Computed values

| Formula | Space group | System | Method | Remark | Result |
|---|---|---|---|---|---|
| Zr6C5 | C2/m | - | r2SCAN | - | density of states within about 0.4 eV of the Fermi energy 0.250 states/eV per atom |
| Cr₂Rh₃Zn | P4/mmm, #123 | (101) slab, 11.3 Å thin film | vdW-DF-C09 | doubtful | net spin moment 0.42 μB per atom |